Computed values

According to r²SCAN, K2Mg5Sn3 (space group I4/mmm) has a main component V_zz of the EFG tensor at K of 0.19 ×10²¹ V/m², an EFG asymmetry (K) of 0.00, an abs(C_Q) for K of 0.282 MHz and a highest nuclear quadrupole resonance frequency of potassium of 0.141 MHz.
At the r²SCAN level, Ca4SiN4 (space group P21/c) shows a main component V_zz of the EFG tensor at Si of 1.47 ×10²¹ V/m² and an EFG asymmetry (Si) of 0.73.
According to r²SCAN, Ni6La12P (space group Im-3) has a main component V_zz of the EFG tensor at La of -6.14 ×10²¹ V/m², an EFG asymmetry (La) of 0.19, an abs(C_Q) for La of 30.6 MHz, a highest nuclear quadrupole resonance frequency of lanthanum of 6.53 MHz, a main component V_zz of the EFG tensor at Ni of 7.06 ×10²¹ V/m² and an EFG asymmetry (Ni) of 0.39.
According to r²SCAN, SnCu2La (space group P6_3/mmc) has a main component V_zz of the EFG tensor at La of 2.04 ×10²¹ V/m², an EFG asymmetry (La) of 0.00, an abs(C_Q) for La of 10.2 MHz, a highest nuclear quadrupole resonance frequency of lanthanum of 2.18 MHz, a main component V_zz of the EFG tensor at Cu of 0.82 ×10²¹ V/m² and an EFG asymmetry (Cu) of 0.00.